Computed values

We ran r²SCAN on Mo2NiB4 [Immm] and found that its shear modulus is 115 GPa and its Young's modulus is 305 GPa.
We ran r²SCAN+rVV10 on ZnGeS2 [P-3m1] and found that its shear modulus is 21 GPa and its Young's modulus is 52 GPa.
We ran PBEsol on MgAl2Si10O24 [P1] and found that its shear modulus is 14 GPa and its Young's modulus is 38 GPa.
We ran PBEsol on Na3Ca2NbO6 [Fddd] and found that its shear modulus is 58 GPa and its Young's modulus is 142 GPa.
When Al2BiSb [R3m] is calculated with r²SCAN+rVV10, the shear modulus is 29 GPa and the Young's modulus is 73 GPa.
We ran r²SCAN on Nd2Si3O9 [P63/mcm] and found that its shear modulus is 32 GPa and its Young's modulus is 88 GPa.
When TiPd4Zn3 [P21/m] is calculated with r²SCAN, the shear modulus is 57 GPa and the Young's modulus is 152 GPa.
When TiNb2WMoTc2 [Pnma] is calculated with r²SCAN, the shear modulus is 118 GPa and the Young's modulus is 304 GPa.
We ran r²SCAN on GaSi18As6 [P-31m] and found that its shear modulus is 28 GPa and its Young's modulus is 70 GPa.
When Zn3BeTe4 [R3m] is calculated with r²SCAN+rVV10, the shear modulus is 28 GPa and the Young's modulus is 71 GPa.
When CsYSc3Ru3Sn [I-4m2] is calculated with r²SCAN, the shear modulus is 24 GPa and the Young's modulus is 61 GPa.
We ran r²SCAN on HfMo2O8 [R-3] and found that its shear modulus is 8 GPa and its Young's modulus is 20 GPa.